DFT results

HSE06+D3 gives an isolated sheet of Sr2SnI6 [C2/m] (2 ML) an electron affinity χ of 3.5 eV.
PET-MAD-S 1.6 (machine-learned potential) gives a (100)-oriented Li2RaSiS4 surface [I-42m] (slab thickness = 6.6 Å) a specific surface energy of 0.5 J/m^2.
MS2 predicts that a neutral vacant S site in NaPdPS4 [Fmmm] (28-atom cell, chemical potentials of the pure elements) (remark: doubtful: it includes the strain energy of another functional's geometry) has a defect formation energy of 1.8 eV.
r²SCAN predicts that Ni2AuIn2 [P4/mbm] has an a of 6.922 Å, a lattice parameter c of 3.339 Å, a density of 11.29 g/cm^3, an average nearest-neighbor distance of 2.600 Å and a closest atom–atom distance of 2.548 Å.